First-principles data

Calculations on the O vacancy in ZnInGaO4 (R3m) (1×10^20 uncharged defects per cm³ at oxygen positions with 3 Ga and 1 Zn in the first shell, ordered lattice) with HSE06 (partly with r2SCAN force constants) + T-matrix and Boltzmann transport (remark: the same calculation in r2SCAN missed its lab check; the real, disordered material conducts heat much less well; a lower structure may have been missed; this charge state may not be the stable one) yield a lattice thermal conductivity perpendicular to the c axis at 300 K of 23.3 W/(m·K) and a κ_L ∥ c at 300 K of 18.1 W/(m·K).
Calculations on the reaction [C4H9O3P]H* + HfCl4 → [C4H9O3P]HfCl3* + HCl at a full inhibitor layer of butylphosphonic acid (bound by BuPO3H2 + OH* → PC4H10O3* + H2O; 0.7 per nm²) on SiOCH, modeled as methylated amorphous SiO2 with 2.8 Si-CH3 and 1.4 OH per nm² (cell footprint 1.45 nm², gas pressure set to 10 Pa) with transition-state theory on HSE06-D3(BJ)//r2SCAN+rVV10 (remark: not checked against measurements; no saddle was found; one patch of a glass that a learned potential made; the products lie above the transition state; the slab may have a lower form; with estimated vibrations) yield a log10 of the reaction probability at 250 °C of 0.0.